First-principles data

TPSS predicts that a 2D form of Sn3TeSeS4 has an enthalpy of mixing from the two-dimensional end members Sn$_{3}$Se$_{2}$S$_{4}$ and Sn$_{3}$Te$_{2}$S$_{4}$ of the same structure type of 3.628 meV/atom.